Computed values

1. reaction of SiH₂(NH₂)-NHSiH₃ (H-rich nitride or polysilazane model cluster) with liquid water to break the Si–N bond, associative pathway in pure water, 3 extra explicit H2O: B3LYP-D4/C-PCM (remark: this method missed its lab check; ωB97M-V's Si-N barriers are far below those from measured etch rates) G(top) − G(bottom) at 25 °C for the two points that set the ωB97M-V barrier 74.3 kJ/mol
2. the aqueous cleavage of the Si-Ge bond of Si(GeH3)(OH)2-GeH3 (a cluster model of SiGe) by HF, 3 further explicit waters, etchant at 1 mol/L, associative path: B3LYP-D4/C-PCM (remark: this method missed its lab check; ωB97M-V's barriers for Ge and SiGe are far above those from measured etch rates) G(top) − G(bottom) at 25 °C for the two points that set the ωB97M-V barrier 60.6 kJ/mol
3. the aqueous cleavage of the Si-N bond of Si(OH)3-N(CH3)2 (a cluster model of SiCN) by acid hydrolysis with H3O⁺, 3 further explicit waters, etchant at 1 mol/L, associative path: B3LYP-D4/C-PCM (remark: this method missed its lab check; ωB97M-V's Si-N barriers are far below those from measured etch rates) G(top) − G(bottom) at 25 °C for the two points that set the ωB97M-V barrier 47.5 kJ/mol
4. HF/AcOH-induced Ge–Si scission in Ge(SiH₃)(OH)₂-SiH₃ (a cluster mimicking SiGe) in aqueous medium, associative mechanism, 3 additional explicit waters, preformed etchant complex at 1 mol/L: B3LYP-D4/C-PCM (remark: this method missed its lab check; ωB97M-V's barriers for Ge and SiGe are far above those from measured etch rates) G(top) − G(bottom) at 25 °C for the two points that set the ωB97M-V barrier 156.9 kJ/mol
5. aqueous-phase peracetic acid oxidation of the Si-Ge bond in a SiH(SiH₃)₂-GeH₃ cluster representing SiGe, 3 additional explicit water molecules, 1 M etchant, single-step oxidation: B3LYP-D4/C-PCM (remark: this method missed its lab check; ωB97M-V's barriers for Ge and SiGe are far above those from measured etch rates) G(top) − G(bottom) at 25 °C for the two points that set the ωB97M-V barrier 116.6 kJ/mol
6. the aqueous cleavage of the Si-O bond of Si(OH)2-O in the ring Si(OH)2O(SiH2O)2 (a cluster model of strained SiO2) by acid hydrolysis with H3O⁺, 3 further explicit waters, etchant at 1 mol/L, associative path: B3LYP-D4/C-PCM (remark: this method missed its lab check; probably too high, as the hydronium must stay beside the bond) G(top) − G(bottom) at 25 °C for the two points that set the ωB97M-V barrier 96.6 kJ/mol
7. H₂O₂-induced oxidation in water of the Si–Ge linkage in a SiH(SiH₃)₂–GeH₃ cluster representing SiGe, 3 more waters included explicitly, 1 mol dm⁻³ etchant, oxidation proceeds stepwise: B3LYP-D4/C-PCM (remark: this method missed its lab check; ωB97M-V's barriers for Ge and SiGe are far above those from measured etch rates) G(top) − G(bottom) at 25 °C for the two points that set the ωB97M-V barrier 136.7 kJ/mol
8. rupture of the Si–N linkage of Si(NH₂)₂(OH)-NHSiH₃, a molecular model of silicon nitride, by HF together with HCl in aqueous medium, associative mechanism, 3 additional explicit waters, preformed etchant complex at 1 mol/L: B3LYP-D4/C-PCM (remark: this method missed its lab check; probably overstates the barrier, as another protonated group would leave first; ωB97M-V's Si-N barriers are far below those from measured etch rates) G(top) − G(bottom) at 25 °C for the two points that set the ωB97M-V barrier 45.4 kJ/mol
9. HF-assisted water attack on Si(SiH₃)₃–Cl (molecular model of halogen-etched silicon) with Si–Cl bond rupture in aqueous solution, 3 extra explicit H2O, [etchant] = 1 M, associative pathway: B3LYP-D4/C-PCM (remark: this method missed its lab check; the vibrations don't confirm a saddle) G(top) − G(bottom) at 25 °C for the two points that set the ωB97M-V barrier 45.3 kJ/mol
10. wet-etch step in which HF in water breaks the Sn-O bond of the SnO₂ cluster model Sn(OH)₂F-OSn(OH)₃, plus 3 explicit H2O, etchant conc. 1 M, route beginning with attachment of the incoming group to the metal: B3LYP-D4/C-PCM (remark: this method missed its lab check; rough, as its top isn't a saddle; the metal has fewer neighbors than in many solids, so may react far more easily than its film; the metal may hold too few waters; ωB97M-V's barriers on metals are below measured ones; forms with a further bridge, which can be much lower, were left out) G(top) − G(bottom) at 25 °C for the two points that set the ωB97M-V barrier 56.9 kJ/mol
11. aqueous cleavage of the Sb-O bond of Sb(OH)2-OSb(OH)2 (a cluster model of the native oxide of a III-V compound of Sb) by OH⁻, 3 extra explicit H2O, [etchant] = 1 M, associative pathway: B3LYP-D4/C-PCM (remark: this method missed its lab check) G(top) − G(bottom) at 25 °C for the two points that set the ωB97M-V barrier 26.8 kJ/mol
12. Si(OH)₃–OSiH₃ + H2O (aqueous Si–O cleavage, SiO₂ cluster model), associative pathway in pure water, 2 extra explicit H2O: B3LYP-D4/C-PCM (remark: this method missed its lab check) G(top) − G(bottom) at 25 °C for the two points that set the ωB97M-V barrier 100.8 kJ/mol